DFT results

DFT (r2SCAN) gives Be2Si2AsP3 [C2] an elastic stiffness constant C11 of 194 GPa, an elastic stiffness constant C12 of 58.8 GPa, an elastic stiffness constant C13 of 37.8 GPa, an elastic stiffness constant C22 of 169 GPa, an elastic stiffness constant C23 of 58.7 GPa and an elastic stiffness constant C33 of 189 GPa.